At the binary-encounter-Bethe (BEB) theory on Hartree-Fock orbitals with an ωB97M-V threshold level, gaseous BCl2(OSiMe3) (name: dichloro(trimethylsiloxy)borane) (remark: not checked against measurements) shows a total electron-impact ionization cross section at 100 eV of 19.6 Å², a total electron-impact ionization cross section at 200 eV of 15.5 Å², a total electron-impact ionization cross section at 500 eV of 9.04 Å² and a total electron-impact ionization cross section at 1000 eV of 5.46 Å².
According to ωB97M-V/SMD//B3LYP-D4, Si-Sn bond oxidation in SiGeSn (modeled as a SiH2(OH)-SnH3 cluster) by peracetic acid (PAA) in aqueous solution (3 further explicit waters, etchant at 1 mol/L, an alternative to the lowest path found, multistep oxidation) (remark: this method missed its lab check; the vibrations don't confirm a saddle) has a Gibbs energy barrier at 25 °C (largest rise from the reactants or any minimum reached first) of 79.1 kJ/mol.
According to transition-state theory on ωB97M-V//r²SCAN+rVV10, the reaction Ru(dmbd)(CO)3 → RuC9H10O3(NH2)* (in which the surface's Si-N bond parts, with what it took from the surface in brackets; Ru(dmbd)(CO)3 = tricarbonyl(2,3-dimethylbutadiene)ruthenium) at a full inhibitor layer of butanal (bound by butanal → C4H8O*; 0.9 per nm²) on a-Si3N4 surface bearing 4.3 NH2 groups and 4.3 NH groups per nm² (1.16 nm² cell, gas at 10 Pa) (remark: not checked against measurements; its edge-sharing tetrahedra may be unusually reactive; one patch of a glass that a learned potential made; the slab has a lower form; with estimated vibrations) has a log10 of the rate constant of the reaction from the adsorbed state in s⁻¹ (250 °C) of -4.8.
At the LAK + Boltzmann transport level, fcc Cu(110) with one surface Cu vacancy per cell (108 Å² surface cell) (remark: the same calculation in r2SCAN missed its lab check) shows a diffuseness 1 - p of electron scattering (share of drift momentum lost, 0 if specular) of 0.175, an added resistivity times thickness per surface of a thick film (averaged over current directions) of 2.30 μΩ cm nm, an added resistivity times thickness per surface of a thick film (current along [1-10]) of 1.52 μΩ cm nm, an added resistivity times thickness per surface of a thick film (current along [001]) of 3.09 μΩ cm nm, a diffuse-scattering cross-section per defect of 7.0 Å² and a rise in resistivity times thickness over the clean surface's, scaled to one defect per nm² of 0.92 μΩ cm nm.